compound	system	theory	remark	result
ligand exchange reaction [Ce(H2O)8]³⁺ + C7H5O2⁻ → [Ce(C7H5O2)(H2O)7]²⁺ + H2O in water	ligand, in any protonation state: benzoate	LC-ωPBE-D3(BJ)/SMD//B3LYP-D4 with no outer waters	the same calculation in ωB97M-V/SMD missed its lab check; the method's mean absolute error on like measurements is 10.4 log units	base-10 logarithm of the binding constant K at 25 °C 5.9
[Pb(C3H4N2)(H2O)5]²⁺ + C3H4N2 ⇌ [Pb(C3H4N2)2(H2O)4]²⁺ + H2O in water	ligand, in any protonation state: pyrazole	r2SCAN-D4/SMD//B3LYP-D4 with 12 explicit outer waters	the same calculation in ωB97M-V/SMD missed its lab check; the method's mean absolute error on like measurements is 2.9 log units	base-10 logarithm of the binding constant K at 25 °C -0.1
the aqueous equilibrium [Ca(H2O)9]²⁺ + C10H12N2O8⁴⁻ ⇌ [Ca(C10H12N2O8)(H2O)2]²⁻ + 7 H2O	ligand, in any protonation state: ethylenediaminetetraacetate	ωB97M-V/C-PCM//B3LYP-D4 with no outer waters	the same calculation in ωB97M-V/SMD missed its lab check	base-10 logarithm of the binding constant K at 25 °C 43.1
ligand exchange reaction [Ir(H2O)6]³⁺ + C3H3N2⁻ → [Ir(C3H4N2)(OH)(H2O)4]²⁺ + H2O in water	ligand, in any protonation state: imidazole	LC-ωPBE-D3(BJ)/SMD//B3LYP-D4 with no outer waters	the same calculation in ωB97M-V/SMD missed its lab check; the method's mean absolute error on like measurements is 10.4 log units	base-10 logarithm of the binding constant K at 25 °C 36.6
solution-phase equilibrium C2H8N2 + [Pt(C2H8N2)(H2O)2]²⁺ ⇌ [Pt(C2H8N2)2]²⁺ + 2 H2O (solvent: water)	ligand, in any protonation state: ethylenediamine	r2SCAN-D4/SMD//B3LYP-D4 with 12 explicit outer waters	the same calculation in ωB97M-V/SMD missed its lab check; the method's mean absolute error on like measurements is 2.9 log units; a structure keeps a stray imaginary mode	base-10 logarithm of the binding constant K at 25 °C 22.3
ligand exchange in water ([Pb(CH2N5)(H2O)4]⁺ + CH2N5⁻ ⇄ [Pb(CH2N5)2(H2O)3] + H2O)	ligand, in any protonation state: 5-aminotetrazolate	LC-ωPBE-D3(BJ)/SMD//B3LYP-D4 with no outer waters	the same calculation in ωB97M-V/SMD missed its lab check; the method's mean absolute error on like measurements is 10.4 log units	base-10 logarithm of the binding constant K at 25 °C 1.6
aqueous complexation of [Cr(C6H4O2)(H2O)4]⁺ by C6H4O2²⁻ yielding [Cr(C6H4O2)2(H2O)2]⁻ + 2 H2O	ligand, in any protonation state: catecholate	PBE0-D3(BJ)/SMD//B3LYP-D4 with 12 explicit outer waters	the same calculation in ωB97M-V/SMD missed its lab check; the method's mean absolute error on like measurements is 3.3 log units	base-10 logarithm of the binding constant K at 25 °C 17.7
[Ba(H2O)9]²⁺ + C2H4NO2⁻ = [Ba(C2H4NO2)(H2O)8]⁺ + H2O (aqueous)	ligand, in any protonation state: glycinate	ωB97M-V/SMD//B3LYP-D4 with no outer waters	this method missed its lab check; the method's mean absolute error on like measurements is 9.3 log units	base-10 logarithm of the binding constant K at 25 °C 2.9; standard Gibbs free energy change for the reaction at 25 °C -16.5 kJ/mol